Simulation summary

With r2SCAN, we obtain for a neutral phosphorus-on-zinc antisite defect (PZn) in Zn2PBr (P-4m2, #115) (32-atom cell, from the pure elements) an E_form of 2.0 eV.